[vdW-DF2] MgYNi2Ga2 (P-3m1) (remark: doubtful: it includes the strain energy of another functional's geometry): formation energy per atom = -0.43 eV per atom
[HSE] GaAl2AsSb2 (P3m1), S_As (next to 4 Al), 1 in 8 (remark: doubtful): total spin magnetic moment of the cell = 0.000 μB, largest single-site spin moment (m_max) = 0.000 μB
[HSE] La3Pd2NiSn3 (P-62m), (10-10) surface plane, 19.7 Å film: density of states within about 0.2 eV of the Fermi energy = 0.333 states/eV per atom
[LDA] CaZnSi (P6_3/mmc), (11-20) surface plane, 8.4 Å film: electron affinity χ = 3.28 eV
[OFR2] BaBi3 (Pm-3m), Sb substituting for Bi, 1 in 24 (remark: doubtful: it includes the strain energy of another functional's geometry): substitutional energy = 0.05 eV
[HSE] Cd3S2Se (Fdd2): volume = 26.6 Å^3/atom
[PET-OMAD-S (machine-learned potential)] Ti2Se3 (R-3c), (11-20) surface, 12.5 Å film: γ_surf = 0.79 J/m^2
[GGA-PBEsol] Cs2CdS2 (Ibam), Br_S, 1 in 12: total spin magnetic moment of the cell = 1 μB, largest single-site spin moment (m_max) = 0.176 μB
[PET-OMat-S (machine-learned potential)] TaMo2C (P6_3/mmc), (11-20) surface plane, 7.5 Å film: γ_surf = 2.63 J/m^2
[r²SCAN] BaNb4O6 (P4/mmm): lattice parameter along the a axis = 4.192 angstrom, unit-cell edge length c = 8.213 angstrom, ρ = 6.962 g cm⁻³, mean nearest-neighbour distance = 2.165 angstrom, average distance from Nb to its 4 nearest neighbors = 2.099 angstrom; vs lab value: a = 4.182, c = 8.213 Å (X-ray diffraction)
[HISS] Ag8CuIn5 (P3m1), Pt_Ag (site 2 of 8), 12.5% Pt: density of states within about 0.4 eV of the Fermi energy = 0.262 states/eV per atom
[PET-OMat-S (machine-learned potential)] B5P2AsSb2 (R3m), Sn_Sb (site 2 of 2), 1 in 6: substitutional energy = 0.54 eV